Computed values

DFT (LDA) gives Cd4Sn2SeTe5 in P3m1, trigonal a heat of formation of -0.29 eV/atom. AM05 gives Sb3Al2P4As in R3m (remark: doubtful: it includes the strain energy of another functional's geometry) a heat of formation of 0.03 eV/atom. hybrid DFT (HSE06) gives Ti3Cr2 in R-3m, rhombohedral (remark: doubtful: it includes the strain energy of another functional's geometry) a heat of formation of 0.40 eV/atom. rVV10 gives C5H5NS3 in P-1, triclinic a heat of formation of -0.02 eV/atom. PET-OMat-S (machine-learned potential) predicts that Fe6GaTl in P4/mmm, tetragonal has a heat of formation of 0.14 eV/atom. PET-OMat-S (machine-learned potential) predicts that WRuCo4 in F-43m, cubic has a heat of formation of 0.05 eV/atom. WC gives W3N in P6322, hexagonal (remark: doubtful: it includes the strain energy of another functional's geometry) a heat of formation of -0.22 eV/atom. DFT (PBEsol) predicts that LiTbNiSn in F-43m, cubic has a heat of formation of -0.60 eV/atom. hybrid DFT (HSE06) gives Ag2AuSb4 in C2/m, monoclinic (remark: doubtful: it includes the strain energy of another functional's geometry) a heat of formation of 0.12 eV/atom. r²SCAN+D3(BJ)-ATM+SOC gives C14H4F6N4 in P-1 a heat of formation of -0.49 eV/atom. DFT (LDA) gives TiPdAu in I4mm, tetragonal (remark: doubtful: it includes the strain energy of another functional's geometry) a heat of formation of -0.63 eV/atom. hybrid DFT (HSE06) predicts that BaGa6 in Cmcm has a heat of formation of -0.29 eV/atom. RPA@PBEsol predicts that Ni5CuP in P4/mmm (remark: doubtful: it includes the strain energy of another functional's geometry) has a heat of formation of -0.15 eV/atom. AM05 predicts that CsTaF6 in R-3m, rhombohedral (remark: doubtful: it includes the strain energy of another functional's geometry) has a heat of formation of -3.26 eV/atom. rev-vdW-DF2 gives Bi2S2ICl in P3m1, trigonal a heat of formation of -0.68 eV/atom. DFT (PBEsol) gives MgZrRuRh in P-43m, cubic a heat of formation of -0.52 eV/atom.